Calculated properties

Within rev-vdW-DF2, Al<sub>2</sub>InGaPSb<sub>3</sub> (Amm2, orthorhombic) (remark: doubtful: it includes the strain energy of another functional's geometry) is found to have a ΔE<sub>f</sub> of -0.1 eV per atom.

Within r²SCAN, HfSnGe<sub>2</sub>O<sub>8</sub> (Cmmm, orthorhombic) is found to have a ΔE<sub>f</sub> of -2.3 eV per atom.

Ca<sub>2</sub>CdSe<sub>2</sub>F<sub>2</sub> (P-4m2, tetragonal) was studied in PBEsol, where its atomic volume equals 19 Å^3/atom.

NiPtF<sub>6</sub> (R-3, rhombohedral) (+1.5% biaxial strain in the (10-10) plane) was studied in PBEsol+DMFT, where its maximum PM-phase persistent d-shell moment equals 1.918 μ_B and its largest instantaneous d-shell magnetic moment equals 1.942 μ_B.